At the optB88-vdW//rev-vdW-DF2 level, the elementary step *SiBr2 → *SiBr + *Br on tetragonal-phase MoSi2(110) with mixed Mo/Si termination (remark: the same calculation in rev-vdW-DF2 missed its lab check) shows an E_TS − E_IS, with the adsorbed reactant as initial state of 0.41 eV and an E_a,app (from the gas-phase reactant) of -2.59 eV.
At the optB88-vdW on rev-vdW-DF2 geometries level, an ordered monolayer of the thiol C18H38S (R-SH → RS* + ½ H2, R = octadecyl) on bare Cu(110) surface (coverage 5.58 molecules nm⁻², 1 per surface cell) (remark: this kind of calculation missed its lab check; without the metal adatoms that real thiolates bind; such changes were mostly too negative; noisy by about 0.05 eV; a thicker slab binds a little more weakly) shows a work function change upon coating of -0.97 eV.
According to HSE06, Ag replacing Zn in ordered Mg0.125Zn0.875Se (space group F-43m, no. 216) (chemically ordered alloy, 4b site, 4 Se neighbors, mean bond length 2.47 Å) has a zero-phonon line for electron capture in charge state 0 of 1.92 eV, a lattice relaxation energy for electron capture by the 0 charge state of 0.16 eV, a mean phonon energy ħω for electron capture at q = 0 of 24 meV, a lower limit on the Huang–Rhys factor for electron capture by a center of charge 0 of 6.5, a classical CC-diagram barrier to nonradiative electron trapping by a defect of charge 0 of 4.98 eV and a PL peak position for radiative electron capture by the 0 charge state of 1.77 eV.
According to PBEsol on HSE06 geometries, interstitial O paired with Zr replacing Hf in monoclinic hafnium oxide (charge -1, spin 1/2, about C1 symmetry, nucleus: O with 3 Hf at 2.05 to 2.10 Å, 4.44 Å from the atom with the most spin) (remark: this charge is never the stable one) has an isotropic ¹⁷O hyperfine constant A_iso of -4.81 MHz, an anisotropic ¹⁷O hyperfine coupling constant b (A∥ = a + 2b) of -4.38 MHz, a quadrupolar coupling constant χ of oxygen-17 of -0.60 MHz and a spin density integrated over the atom's Voronoi cell of 0.027 electrons.
According to DD-r²SCAN, Zn at a substitutional site paired with Se at a substitutional site in silicon (Si) (N↑ − N↓ equivalent to 1 μB at q = +1 and 0 μB at q = 0) has an E(+/0) - E_VBM of 0.03 eV and a donor ionization energy (+/0) of 1.12 eV.
At the r²SCAN ΔSCF on r²SCAN+rVV10 geometries level, a surface Mo atom (bonded to 10 Mo, and to O of the adsorbate; 1.2 Å below the adsorbate-free surface's top heavy atom) beside reacted 2,2,6,6-tetramethyl-3,5-heptanedione (enol) (split into C11H19O2 (on Mo) and H (on O)) on O-covered Mo(110) (0.50 ML, threefold sites, 2×1) (coverage 0.55 × 10¹⁴ cm⁻²) (remark: its lab check passed, but had no case like this; other products may be lower) shows a binding energy of the Mo 3d5/2 photoemission line (zero at the Fermi level, calibrated using one measured line) of 227.71 eV, a Mo 3d5/2 chemical shift referenced to the substrate's own Mo 3d5/2 line of -0.19 eV, an initial-state contribution to the Mo 3d5/2 core-level shift relative to the substrate peak of -0.03 eV and a core-hole screening contribution to the Mo 3d5/2 BE shift relative to the substrate signal of -0.16 eV.
According to LAK on r²SCAN geometries, a Ga atom (bonded to 4 O; 3.18 Å from the defect) at an O vacancy holding two H (charge 0; as two H on metals; the missing O was bonded to 3 Ga; nearest metals Ga at 2.1 Å, Ga at 2.3 Å, Ga at 2.9 Å, Zn at 3.0 Å and Ga at 3.2 Å) in amorphous oxide with a metal composition of In:Ga:Zn = 1:4:1 (remark: such values missed their lab check; a learned potential made the glass; includes a lasting rearrangement of the glass) has a ⁷¹Ga quadrupolar coupling constant C_Q of 32.4 MHz.
According to DD-PBE0 on HSE06 geometries, Si replacing Hf paired with N replacing O in ordered Hf0.5Zr0.5O2 (space group Pc, no. 7) (polar orthorhombic phase, Hf and Zr in alternate (001) planes, charge 0, spin 1/2, on the O site with 2 Hf and 1 Zr at a mean 2.11 Å, about C1 symmetry, nucleus: O with 1 Si at 1.72 Å, 1 Hf at 2.18 Å and 1 Zr at 2.52 Å, 2.4 Å from the atom with the most spin) (remark: this charge is never the stable one) has an isotropic ¹⁷O hyperfine constant A_iso of -31.6 MHz, an anisotropic ¹⁷O hyperfine coupling constant b (A∥ = a + 2b) of -13.3 MHz, a quadrupolar coupling constant χ of oxygen-17 of -3.88 MHz and a spin density integrated over the atom's Voronoi cell of 0.076 electrons.
According to harmonic transition-state theory on RPBE//rev-vdW-DF2, the reaction Ni(acac)2* + H* → Ni(acac)* + Hacac* on Ni/Si-terminated NiSi(010) (axes b < a < c) (Hacac: acetylacetone (enol), acac: acetylacetonate) (remark: the surface itself rearranges; a lower minimum lies just before the saddle; may include a sideways shift of the top layer, which this method favours; only an estimate, as no saddle converged) has a log10 of the forward rate constant in site⁻¹ s⁻¹ at 200 °C and unit coverages of 1.0, a log10 of the forward rate constant in site⁻¹ s⁻¹ at 300 °C and unit coverages of 3.0 and a log10 of the forward rate constant in site⁻¹ s⁻¹ at 400 °C and unit coverages of 4.4.
According to DD-PBE0 on HSE06 geometries, Ti on Si's site next to interstitial N in 4H-SiC (space group P63mc) (4H polytype, charge +2, spin 1/2, on the quasi-cubic site of Si, about Cs symmetry, nucleus: Si with 4 C at 1.84 to 1.90 Å, 2.69 Å from the atom with the most spin, mean of 2 alike) has a spin density integrated over the atom's Voronoi cell of 0.060 electrons.
At the r2SCAN level, Ca at a substitutional site in ruthenium (Ru) (space group P63/mmc, no. 194) (remark: not checked against measurements) shows a Ca defect formation energy (reference: elemental bulk Ca) of 2.59 eV.
At the r2SCAN level, an O atom (bonded to 1 In, 1 Ga and 1 Zn; 2.84 Å from the defect) at an O vacancy holding one H (charge -1; as H on metal; the missing O was bonded to 2 Ga and 1 Zn; nearest metals Ga at 1.5 Å, Ga at 1.7 Å, Zn at 2.3 Å, Ga at 3.2 Å and Ga at 3.3 Å) in amorphous oxide with a metal composition of In:Ga:Zn = 1:3:2 (remark: not checked against measurements; a learned potential made the glass; metals trap two of the electrons, and in HSE06 such forms are almost never as stable as charge +1; without the cell's charged background, about 0.2 eV higher per unit of positive charge; with the core hole its sign may differ) shows an O 1s binding energy shift in the initial-state approximation, relative to the O mean in the pristine film of -0.31 eV and an O 1s binding energy shift in the initial-state approximation, relative to the same atom without the defect of -0.26 eV.
At the HSE06 level, Pd replacing Zn in zinc orthostannate (Zn2SnO4) (space group P4122, no. 91) (lattice site of multiplicity 4 and Wyckoff letter a, bonded to 6 O, bond lengths averaging 2.13 Å) shows a maximum stable charge state of 2 e and a lower end of the stable charge-state range of 0.00 e.
According to RPBE//r²SCAN+rVV10, a neutral Bi atom on Si's site in clean Si(001)-2×1 with +3.0% in-plane biaxial strain (in-plane supercell area 2.51 nm²) (remark: r2SCAN+rVV10 missed its lab check; a bare dimer is flat rather than buckled in some state; a structure isn't fully relaxed; on this stretched face a flat dimer may be lower; the reference has a trapped carrier, so it depends on that one's depth) has a ΔE(9→top), negative when favorable of -1.95 eV.
According to harmonic transition-state theory on RPBE//rev-vdW-DF2, the reaction Ni(iPr-amd)2* → Ni(CH3CH(CH3)NC(CH3)NC(CH3)CH3)(iPr-amd)* + H* on Al/Ni-terminated NiAl(110) precovered with 0.6 iPr-amd per nm² (1.64 nm² cell, iPr-amd: N,N'-diisopropylacetamidinate) (remark: the layer rearranges into a higher form than its reference, and a lower one may exist; may be too fast, as any rise to the separated fragments isn't counted; the reactant is unbound in this method, so this means little) has a log₁₀ of the forward rate constant k_f (s⁻¹) at 200 °C of -1.8, a log₁₀ of the forward rate constant k_f (s⁻¹) at 300 °C of 0.9 and a log₁₀ of the forward rate constant k_f (s⁻¹) at 400 °C of 2.8.
At the ωB97X-D3(BJ) level, gaseous YCp2H (name: bis(cyclopentadienyl)hydridoyttrium) shows a ZPE of 4.724 eV.
According to HSE06 on r²SCAN geometries, a Ga atom (bonded to 4 O; to 5 O without the defect; 3.10 Å from the defect) at interstitial H (charge +1; as a hydroxyl; nearest metals Ga at 2.4 Å, Zn at 2.5 Å, Zn at 2.6 Å, Ga at 2.7 Å and Ga at 3.0 Å) in non-crystalline Ga-Zn oxide of metal composition Ga:Zn = 2:1 (remark: such values missed their lab check; a learned potential made the glass; includes a lasting rearrangement of the glass) has a ⁷¹Ga quadrupolar coupling constant C_Q of -12.3 MHz.
At the ωB97X-D3(BJ) level, the gas-phase ligand exchange Ti(C2H5)2F2 + Zn(C2H5)2 → Ti(C2H5)3F + Zn(C2H5)F shows a Ti–C internuclear separation for the new bond in the first-listed product of 2.06 angstrom, a Mayer's bond order for the new titanium-carbon bond in the first-listed product of 1.04, a Hirshfeld stockholder charge on the first product's titanium atom of 0.56 e, a length of the newly formed Zn–F bond in the second product of 1.76 angstrom, a MBO(Zn–F) for the new bond in the second product of 0.79 and a Hirshfeld charge on Zn in the second product of 0.56 e.
According to ωB97X-D3(BJ), the transition state of the gas-phase silylation Rh(acac)(cod) + SiH2Cl2 → Rh(SiHCl2)(cod) + Hacac (singlet path, step 2 of 2; Hacac: acetylacetone (enol), acac: acetylacetonate, cod: 1,5-cyclooctadiene) has a Rh-O bond length (bond that breaks during the reaction) of 2.01 angstrom, a MBO(Rh–O) for the bond broken during the reaction of 0.46, a H-Si bond length (bond that breaks during the reaction) of 2.36 angstrom, a MBO(H–Si) for the bond broken during the reaction of 0.10, a Rh–Si distance (bond formed in the reaction) of 2.24 angstrom and a Mayer bond order (MBO) of the Rh–Si bond created during the reaction of 0.94.
According to r2SCAN, Rh replacing Zn in zinc oxide (ZnO) (uncharged, 3 unpaired e⁻) has a Rh off-centering distance d_off of 0.01 angstrom.
At the r²SCAN-D4//ωB97X-D3(BJ) level, the gas-phase dissociative ionization e⁻ + TiCl2(NMe2)2 → TiCl2(NMe2) + NMe2⁺ (rearranged) + 2 e⁻ (remark: not checked against measurements) shows a thermodynamic threshold energy at 0 K of 9.19 eV.
According to PBEsol, a single adatom of Al at a step of type A (square microfacet) on Mg(0001) (remark: the same calculation in r2SCAN+rVV10 missed its lab check on metal adatoms; the adatom is metastable, as it's lower once it enters or rearranges the surface) has an adsorption energy at the base of the step, with respect to an isolated atom (negative means binding) of -3.373 eV.
According to binary-encounter-Bethe (BEB) theory on Hartree-Fock orbitals with an ωB97M-V threshold, gaseous Ni(OH)(iPr-amd) (name: (N,N'-diisopropylacetamidinato)(hydroxo)nickel) (remark: not checked against measurements) has a σ_ion (total, electron impact, 50 eV) of 24.9 Å², a σ_ion (total, electron impact, 70 eV) of 27.2 Å², a σ_ion (total, electron impact, 100 eV) of 27.3 Å², a σ_ion (total, electron impact, 200 eV) of 22.6 Å², a σ_ion (total, electron impact, 500 eV) of 13.9 Å² and a σ_ion (total, electron impact, 1000 eV) of 8.57 Å².
At the rev-vdW-DF2 level, the band of the bend of OH bonded to Al (mixed with the Al-O stretch of OH bonded to Al; 4 modes per cell) at the reacting site before the step O-H* + HfCl4 → O-HfCl3* + HCl on AlN(10-10) with all Al on-top sites singly occupied by OH and all N on-top sites by H (0.9 nm² per periodic cell) shows an intensity-weighted centroid of the harmonic frequencies of 828 1/cm.